compound; symmetry; method; theoretical band gap [eV]
CaPtN; P42/mmc; LAK; 0.00